Compound  Space group  Theory  Direct absorption at 589 nm [per μm]  Efficiency of an ideal solar cell 0.5 μm thick by direct absorption [%]
NiSeS  P2$_{1}$3  r²SCAN shifted to the HSE06 gap  10  20.6
AuAsF6  F-43m  r²SCAN shifted to the HSE06 gap+SOC  0.00  2.3
Ba$_{2}$MnTeO$_{6}$  Fm$\bar{3}$m  r²SCAN+U shifted to the HSE06 gap  0.00  3.2
hauerite (MnS$_{2}$)  -  r²SCAN shifted to the HSE06 gap  0.00  13.0